Simulation summary

[r2SCAN+rVV10] monoclinic GaS2 [C2/m, #12]: bulk modulus = 43 GPa
[r²SCAN] GdHgSn2 [P4/mmm]: elongation ratio of the Wulff shape = 1.02, particle flatness (Wulff model) = 1, Wulff-averaged surface energy = 0.62 J/m², formation energy at a particle size of 5 nm = -0.320 eV per atom, particle sphericity from the Wulff construction = 0.93
[an optimally tuned hybrid (PBE-based)] monoclinic Y2O3 [C2/m, #12]: optimally tuned αSR = 26.2 %, spread of the Wannier function used for tuning = 1.16 Å²
[r2SCAN+rVV10] orthorhombic Ca2HfO4 [Pbam, #55]: formation energy per atom = -3.58 eV per atom
[r²SCAN] W2Ni3Si [P63/mmc], (11-20) surface: surface formation energy = 2.96 J/m²
[r²SCAN] RbAlO2 [I-42d]: net magnetization = 0.00 μ_B/atom
[HSE] Cu2ZnSnSe4 [I-42m]: calculated band gap = 0.61 eV [measured: Cu2ZnSnSe4 (kesterite, I-4): band gap 1.05 eV (300 K, direct)]
[r²SCAN] La2MgCrO6 [P-1]: D_calc = 6.37 g/cm3, decomposition energy ΔEd (compound minus competing phases) = -9 meV per atom, cohesive energy per atom = 6.20 eV per atom